RPBE on r2SCAN+rVV10 geometries predicts that isolated Na atom on a suspended pristine InSe monolayer (remark: the same calculation in r2SCAN+rVV10 missed its lab check; may not be converged) has a depth of the deepest binding site below the free-atom energy (positive if bound) of 0.99 eV and an energy at the top of the pass-through barrier, relative to the atom far from the sheet of 1.44 eV.
rev-vdW-DF2 gives single Cs atom on free-standing ML 1H-TaS₂ with one empty S column (remark: the same calculation in r2SCAN+rVV10 missed its lab check) a depth of the deepest binding site below the free-atom energy (positive if bound) of 3.43 eV, an energy at the top of the pass-through barrier, relative to the atom far from the sheet of 1.75 eV, a formation energy at the most stable site, referenced to bulk Cs of -2.71 eV, a formation energy of the pass-through transition state, referenced to bulk Cs of 2.46 eV, a most favourable site energy, adatom on the perfect sheet taken as zero of 0.18 eV and an energy at the through-sheet saddle point with respect to an adatom on the defect-free sheet of 5.36 eV.
PBEsol on rescaled r2SCAN geometries gives the complex of an interstitial N atom and a substitutional P_Cu defect in Cu (space group Fm-3m) (supercell of 108 sites, d_pair = 1.67 Å, no host neighbors in common, CN(N–Cu) = 4) (remark: not checked against measurements) a binding energy E_b (positive values indicate an attractive interaction) of 0.448 eV.
RPBE on r2SCAN+rVV10 geometries predicts that single Au atom on freestanding 1T-ZrS₂ monolayer with two S vacancies at nearest sites on opposite faces (remark: the same calculation in r2SCAN+rVV10 missed its lab check; the empty opening is metastable) has a depth of the deepest binding site below the free-atom energy (positive if bound) of 3.21 eV, an energy at the top of the pass-through barrier, relative to the atom far from the sheet of -1.80 eV, a most favourable site energy, adatom on the perfect sheet taken as zero of -2.46 eV and an energy at the through-sheet saddle point with respect to an adatom on the defect-free sheet of -1.05 eV.